r2SCAN gives the a-SiO2/a-HfO2 heterostructure with a ternary oxide interlayer of 50 cation% Li and 50 cation% Zr (remark: a learned potential made the glass) an increase in total thickness (Δd) of 1.78 Å and a per-cation energy referenced to the corresponding crystalline oxide of -0.191 eV.

r2SCAN gives Os/InAs(001) an interface energy of 1.86 J/m^2.

r²SCAN+rVV10 gives fluorite-type NiSi2(111) on tetragonal YSi2(103) an ideal work of separation of 2.04 J/m^2, a minimum interfacial distance of 2.30 Å and a contact potential across the interface of 0.341 eV.

r2SCAN gives Bi3 O9 Re2 (space group C2/m, #12) a maximum local magnetic moment of 0.94 Bohr magnetons, a spontaneous magnetization of 0.00 T and an absolute value of the spin polarization at E_F of 0.00 %.

r²SCAN+rVV10 gives cubic RbF(100) on cubic Na2S(111) an ideal work of separation of 0.405 J/m^2, a minimum interfacial distance of 2.27 Å and an interfacial dipole energy of -1.23 eV.

PBEsol predicts that Al1 Re6 Si5 Zr6 (space group P-62m, #189) has an elastic shear modulus of 128 GPa and a Young's modulus E of 322 GPa.

r2SCAN predicts that PdCoO2 on AlGaAs2(001) has an interface energy of -2.98 J/m^2.

r2SCAN predicts that TaVCr (space group Imma) has a heat of formation of -0.1 eV/atom.

r2SCAN predicts that La/Si(110) has an interface energy of -1.72 J/m^2.

r²SCAN+rVV10 gives P63/mmc MoSe2(0001) on F-43m BeS(110), fit 2 an ideal work of separation of 0.234 J/m^2, a minimum interfacial distance of 3.46 Å and an interfacial dipole energy of 0.0431 eV.

r²SCAN+rVV10 with HSE06 band edges gives Fm-3m PbTe(110) on I-42d CdSiAs2(110) a valence-band offset (PbTe minus CdSiAs2) of 0.141 eV and a conduction-band offset (PbTe minus CdSiAs2) of -0.927 eV.

r²SCAN+rVV10 with HSE06 band edges predicts that the trigonal Ta2C(10-10)/4H SiC(10-10) contact, coincidence cell 3 (remark: this method failed a lab check: a barrier's change between two metals on one substrate) has an electron injection barrier of 1.59 eV and a hole injection barrier of 1.55 eV.